Ag2HgSe3SiTe in #8, electrons in the conduction band; r2SCAN + SOC (remark: The undoped crystal's own electrons and holes change the coefficient by 10 μV/K or more up to 10¹⁸ per cm³ at 600 K and up to 10¹⁹ at 900 K, and the second set's often at heavier doping and lower temperature too. Those values hang on the gap, and on giving electrons and holes the same relaxation time. r2SCAN usually makes a gap too narrow. HSE06 gives these bands a gap of 0.81 eV); maximum S²σ/τ at room temperature for abs(S) ≥ 100 μV/K: 1.2 ×10¹⁰ W/(m K² s); maximum S²σ/τ at 600 K for abs(S) ≥ 100 μV/K: 6.0 ×10¹⁰ W/(m K² s); maximum S²σ/τ at 900 K for abs(S) ≥ 100 μV/K: 26 ×10¹⁰ W/(m K² s)